Computed values

Calculations on ilmenite-type TiZnO3 (space group R-3) (uniaxial strain ε = -1% along [0001]) with r2SCAN yield a strain energy of 0.858 meV per atom and a uniaxial stress (tension positive) of -2.147 GPa.

With TM, we obtain for BiTlS2 (space group R3m) a me* of 0.18 m_e.

Calculations on NiO2 (space group I41/amd) with GAM (remark: doubtful: it includes the strain energy of another functional's geometry) yield a structural energy difference relative to the P-3m1 form of 155.3 meV per atom.

With r2SCAN, we obtain for Ti4TaC5 (space group I4/m) (at 15 GPa) an average DOS within approximately ±0.2 eV of the Fermi level of 0.192 states/eV per atom.

Calculations on MgCaGe2P4 (space group I-4) with r2SCAN yield an atomic volume of 22.8 Å³ per atom.

Calculations on ordered ZnSe0.5Te0.5 (space group R3m) (R3m-ordered, unlike-pair fraction 38%) with r2SCAN yield a formation enthalpy of -0.68 eV atom⁻¹.

With HSE06, we obtain for ordered Cd0.5Zn0.5Te (space group Aem2) an atomic volume of 32.0 Å³ per atom.

With HISS, we obtain for Au4PdY (space group F-43m) an average DOS within approximately ±0.2 eV of the Fermi level of 0.461 states/eV per atom and a structural energy difference relative to the R3m form of 47.67 meV per atom.

With HSE06, we obtain for NaBaP (space group F-43m) a formation enthalpy of -0.86 eV atom⁻¹.

With OFR2, we obtain for RuCo2Ni (space group Cm) an average DOS within approximately ±0.2 eV of the Fermi level of 1.290 states/eV per atom, an average Fermi velocity of 2.593 10⁵ m/s, an electron spin polarization in an energy window around EF of -14.17 % and a highest spin magnetic moment among all atomic sites of 1.503 Bohr magnetons.

With PBEsol, we obtain for Al6Co5Pt (space group Cmmm) (keeping the PtRu5Al6 lattice) a net spin moment of 0.16 μ_B/atom.

With SevenNet-0 (machine-learned potential), we obtain for MoZnN2 (space group P-3m1) a highest phonon frequency at q = 0 for the cell used in the calculation of 638.0 1/cm and a ΔE relative to the P63/mmc configuration of 166.1 meV per atom.

Calculations on Al4GaAs4Sb (space group Imm2) with HSE06 yield a calculated band gap Eg of 1.65 eV.

With PBEsol, we obtain for Al2CuRh (space group P4/mmm) a Debye temperature from elastic constants of 457.7 K.

Calculations on Ni2Ir3GeSi4 (space group Amm2) with LDA yield a calculated band gap Eg of 0.00 eV.

With HSE06, we obtain for SiGe5O12 (space group Cm) (at a pressure of 6 GPa) a calculated direct band gap of 5.783 eV.

Calculations on CuAlTe2 (space group Pmn21) with WC (remark: doubtful: it includes the strain energy of another functional's geometry) yield a ΔE relative to the I-42d configuration of 60.10 meV per atom.

Calculations on Zr2Ta3CN4 (space group P3m1) with SG4 yield an atomic volume of 11.3 Å³ per atom.

With vdW-DF3-opt2, we obtain for GaB4P4Sb (space group Imm2) a calculated band gap Eg of 0.00 eV.

With rev-vdW-DF2, we obtain for C3Te2 (space group Cmce) an atomic volume of 24.6 Å³ per atom.

With HSE06, we obtain for AgCoBa2N (space group P4/mmm) a single-crystal elastic constant C33 of 231.4 GPa, a single-crystal elastic constant C44 of 19.79 GPa, an isotropic Poisson ratio (VRH) of 0.284, a polycrystalline P-wave velocity of 3.928 km s⁻¹, a polycrystalline transverse sound velocity of 2.159 km s⁻¹ and a Debye temperature from elastic constants of 249.5 K.

With PET-MAD-S 1.6 (machine-learned potential), we obtain for Cd3Zn3SeTe5 (space group P3m1) a single-crystal elastic constant C44 of 14.48 GPa, an isotropic Poisson ratio (VRH) of 0.319, a polycrystalline P-wave velocity of 3.431 km s⁻¹, a polycrystalline transverse sound velocity of 1.768 km s⁻¹ and a Debye temperature from elastic constants of 188.1 K.

Calculations on MnCu2SiSe4 (space group I-42m) with HSE06 yield a calculated band gap Eg of 1.71 eV.

With r2SCAN+D3(BJ), we obtain for Al3Ga2B3P8 (space group P-6m2) an atomic volume of 16.9 Å³ per atom.

Calculations on Ga2SeTe2 (space group Imm2) (uniaxial strain ε = +2.25% along [100]) with GLLB-SC yield a me* of 0.16 m_e.

With PBEsol, we obtain for H-type La2Si2O7 (space group P-1) (+1.5% uniaxial strain along [010], other dimensions held) a lowest zone-centre optic mode frequency (negative when imaginary) of 45.66 1/cm, an average high-frequency dielectric constant of 3.736 and a mean long-wavelength refractive index of 1.933. When unstrained La2Si2O7 (phase not stated) is measured, the refractive index is 1.752 (at 589 nm, least principal value).

With BEEF-vdW, we obtain for KHSe (space group P21/m) (remark: doubtful: it relaxed to a cell whose proportions differ from the given one's by over 8%) a formation enthalpy of -0.71 eV atom⁻¹. Experiment gives KHSe (R-3m) a formation enthalpy of -35.9 kcal/mol, or -0.519 eV/atom (298 K).

Calculations on CdTe (space group R3m) with PET-OMat-S (machine-learned potential) yield a single-crystal elastic constant C44 of 11.23 GPa, an isotropic Poisson ratio (VRH) of 0.326, a polycrystalline P-wave velocity of 3.035 km s⁻¹, a polycrystalline transverse sound velocity of 1.542 km s⁻¹ and a Debye temperature from elastic constants of 155.3 K. Experiment gives CdTe (cubic, F-43m) a Debye temperature of 160 K. Experiment gives CdTe (zincblende, F-43m) a Poisson's ratio of 0.41, a longitudinal speed of sound of 3.35 km/s and a transverse speed of sound of 1.7 km/s (300 K).

Calculations on MgHg4Se2Te3 (space group R3m) with GAM yield a calculated band gap Eg of 0.00 eV.

Calculations on Au2GeSe3 (space group Cmc21) with LDA yield a direction-averaged hole mass mh (harmonic mean) of 0.821 m_e.

Calculations on GaZnCo2Ir2Ti2 (space group P-4m2) with PET-OMat-S (machine-learned potential) (remark: without LO-TO splitting) yield a maximum zone-center phonon frequency (no LO-TO splitting) of 299 1/cm.

With HSE06+D3(BJ), we obtain for C18H14O2Se2 (space group P-1) (on the lattice of C18H14O2S2) a calculated direct band gap of 1.478 eV.